Simulation summary

When the point defect O$_{i}$ in GaInO$_4$Zn in P2/m (Ga and Zn ordered in rows, charge +1, spin 1/2, about Cs symmetry, nucleus: In with 6 O at 2.16 to 2.24 Å, 4.64 Å from the atom with the most spin) is calculated with HSE06 (remark: the state is in doubt; the isotropic part lacks core polarization), the Fermi contact hyperfine parameter a of ¹¹⁵In is -10.3 MHz and the axial hyperfine parameter b for indium-115 (with A∥ = a + 2b) is 0.20 MHz.